When CdHg5S2Se4 (P1) (+0.5% biaxial strain in the (001) plane) is calculated with PET-MAD-S 1.6 (machine-learned potential), the lowest ω_opt(Γ) (< 0 if imaginary) is 19.33 cm⁻¹.

We ran rigid-ion Morse (force field) on alpha-SrSiO₃ (C2/c) (-1.6% biaxial strain parallel to (100)) and found that its lowest ω_opt(Γ) (< 0 if imaginary) is 67.31 cm⁻¹.

When Sr₄Cd (Pm3̄m) is calculated with r2SCAN, the lowest ω_opt(Γ) (< 0 if imaginary) is 26.40 cm⁻¹, the electron-phonon coupling parameter is 0.418 and the electronic mean free path ℓ at 300 K is 4.598 nm.

We ran LDA on hexagonal diamond Si (-2% biaxial strain parallel to (112̄0)) and found that its lowest ω_opt(Γ) (< 0 if imaginary) is 80.55 cm⁻¹.

We ran PBEsol on Ba₂Cd₂Au₄ZnHg (C222) and found that its lowest ω_opt(Γ) (< 0 if imaginary) is 23.84 cm⁻¹.

When BeZn₃Te₄ (P4̄m2) (+2.4% biaxial strain parallel to (100)) is calculated with PBEsol, the lowest ω_opt(Γ) (< 0 if imaginary) is 49.46 cm⁻¹, the average high-frequency dielectric constant is 8.715 and the zero-frequency electronic refractive index (directional average) is 2.952.

When ScTiAuGa (P4mm) is calculated with HSE12, the lowest ω_opt(Γ) (< 0 if imaginary) is 91.77 cm⁻¹.

We ran PBEsol on Tl2PdHgCl6 (C2/m) (+1.5% shear strain between [001] and [010]) and found that its lowest ω_opt(Γ) (< 0 if imaginary) is 24.12 cm⁻¹, its average high-frequency dielectric constant is 4.601 and its zero-frequency electronic refractive index (directional average) is 2.145.

We ran PBEsol on Sc₂Hf₂O₇ (Fd3̄m) and found that its lowest ω_opt(Γ) (< 0 if imaginary) is -139.7 cm⁻¹, its average high-frequency dielectric constant is 5.290, its zero-frequency electronic refractive index (directional average) is 2.300 and its extraordinary minus ordinary refractive index is 0.000.

We ran PBEsol on Cd2Hg2STe3 (Pmm2) and found that its lowest ω_opt(Γ) (< 0 if imaginary) is 21.42 cm⁻¹, its directionally averaged lattice thermal conductivity κL at 300 K is 1.035 W/mK and its directionally averaged lattice thermal conductivity at 300 K without isotope scattering is 1.039 W/mK.

When Ga2AlAsSb2 (P3m1) (+0.75% uniaxial strain along [0001]) is calculated with HSE06, the lowest ω_opt(Γ) (< 0 if imaginary) is 48.38 cm⁻¹.

When InAl3As2Sb2 (R3m) (+3% biaxial strain in the (0001) plane) is calculated with HSE06, the lowest ω_opt(Γ) (< 0 if imaginary) is 43.82 cm⁻¹.